Simulation summary

1. Ta2WCu(110) surface [P4/mmm, no. 123], 9.2 Å film: r²SCAN+SOC calculated band gap Eg 0.00 eV
2. Cd3Zn3S4Se2(100) surface [C2, no. 5], 18.1 Å film: r2SCAN meta-GGA calculated band gap Eg 2.02 eV
3. Mg2InN [R-3m]: HSE06 hybrid DFT calculated band gap Eg 0.00 eV
4. ScIn2N3(010) surface [Immm, no. 71], 11.6 Å film: HSEsol calculated band gap Eg 1.59 eV
5. La9Ga4 [I4/m, no. 87]: r²SCAN+D3(BJ)+SOC calculated band gap Eg 0.00 eV
6. Pd6NiAl2, (001) film, about 12 Å thick ({110} on the underlying tetragonal axes), with Ga for the outermost Al: DFT (PBEsol) calculated band gap Eg 0.00 eV
7. ZnSiO3 [Pnc2], (010) surface, 3.6 Å film: GW (G₀W₀@PBEsol) calculated band gap Eg 5.24 eV
8. K3ScH6 [C2/m, no. 12]: HSE06 hybrid DFT calculated band gap Eg 4.24 eV